formula, system, functional, remark, excess normal force per unit width per face along the 7.22 Å cell edge (positive in tension) [N/m], excess stress per surface transverse to the 7.22 Å cell edge (positive values tensile) [N/m], excess shear stress abs(σ12) per slab surface (axis 1 along the 7.22 Å lattice vector) [N/m]
unsupported 3-cation-layer ZrO2 (111) slab cleaved from the centrosymmetric orthorhombic Pbcn phase, "orientation given in the axes of a 5.0 × 5.6 × 5.2 Å cell, both faces clean", r2SCAN+rVV10, "not checked against measurements; the Pbcn crystal isn't quite a minimum; the film left that phase as it relaxed, and what it became depends on the search", 3.22, 1.40, 2.96